Simulation summary

PBEsol gives KCo2Zn9 (space group P6/mmm) a density of states within about 0.4 eV of the Fermi level of 0.539 states/eV per atom.